Simulation summary

We ran DFT-PBEsol on LiIr3 (Imm2) (remark: not checked against measurements) and found that its Fermi surface area (both spin channels included) is 40.0 Å⁻², its average Fermi velocity is 5.66 ×10⁵ m/s and its g(E_F), electronic density of states per atom at the Fermi level is 0.697 states/(eV atom). We ran r²SCAN+rVV10 on an unsupported (-111) nanosheet comprising 6 cationic layers of m-HfO2 (P21/c) (2 H2O per face per 44 Å² cell, 2 La_Hf and 1 O vacancy, surface-layer dopants) (remark: this method missed its lab check; includes a lasting rearrangement of the host) and found that its ΔE_seg referenced to the film's central layers (negative if exothermic) is -1.213 eV per La. We ran harmonic transition-state theory on RPBE//rev-vdW-DF2 on the reaction cyclo[CH2CH2CHCHCH]* → CpH* + H* on Si/Ti-terminated Ti5Si3(0001) (remark: the program warned about an electronic state) and found that its lg(k_fwd/s⁻¹) at 200 °C is 6.6, its lg(k_fwd/s⁻¹) at 300 °C is 7.9, its lg(k_fwd/s⁻¹) at 400 °C is 8.8 and its log10 of the reverse reaction rate per site in s⁻¹ at unit coverages and 300 °C is -0.2. When an O atom (bonded to 2 Ga and 1 Zn; to 2 Ga and 2 Zn without the defect; 3.04 Å from the defect) at an O vacancy holding one H (charge -1; as H on metal; the missing O was bonded to 1 In, 1 Ga and 1 Zn; nearest metals Zn at 2.2 Å, Ga at 2.2 Å, In at 2.5 Å, Ga at 2.8 Å and Zn at 3.1 Å) in amorphous indium gallium zinc oxide with an atomic ratio of In:Ga:Zn = 1:4:1 is calculated with LAK on r²SCAN geometries (remark: such values missed their lab check; a learned potential made the glass; it may ionize in a larger cell; metals trap two of the electrons, and in HSE06 such forms are almost never as stable as charge +1), the NQCC C_Q for ¹⁷O is 5.21 MHz. When the lanthanum-silicon pair (La_Zr–Si_Zr) in monoclinic ZrO2 (charge 0, spin 1/2, about C1 symmetry, nucleus: Zr with 7 O at 2.08 to 2.27 Å, 2.27 Å from the atom with the most spin) is calculated with r²SCAN on HSE06 geometries (remark: a lower, rearranged state exists), the quadrupolar coupling constant of ⁹¹Zr is -34.4 MHz and the atomic spin population (Voronoi partitioning) is -0.013 electrons. When wurtzite Al0.75Sc0.25N with compensating vacancies on 2.08% of the cation sites and compensating vacancies on 2.08% of the N sites (stress-free, one quasi-random Al35Sc12N47 cell, uniform polarization reversal through the layered hexagonal structure) is calculated with DFT-PBEsol (remark: not checked against measurements), the switching barrier E_b is 62.0 meV per formula unit and the energy of the switched state referenced to the as-built state, dopants staying on the same sites is 2.1 meV per formula unit. When the tin-tantalum pair (Sn_Hf–Ta_Hf) in baddeleyite-type HfO2 (charge 0, spin 1/2, about C1 symmetry, nucleus: O with 2 Hf at 2.03 to 2.10 Å and 1 Sn at 2.05 Å, 2.05 Å from the atom with the most spin) is calculated with r²SCAN on HSE06 geometries (remark: this charge is never the stable one), the C_Q(¹⁷O) is -2.31 MHz and the atomic spin population (Voronoi partitioning) is 0.054 electrons. When the transition state for diffusion of N into the Si-terminated C49-TiSi2(021) surface (axes a < c < b, 1.2 N atoms/nm², between its most stable site up to 2.37 Å deep and that 2.37 to 4.73 Å deep) is calculated with rev-vdW-DF2 (remark: the real surface would probably be partly covered by its own adatoms), the N z-coordinate relative to the top atoms of the clean slab (positive towards vacuum) is -3.89 Å, the N–Si NN distance is 1.74 Å, the N–Ti NN distance is 1.97 Å and the AIM atomic charge q_N is -2.11 e.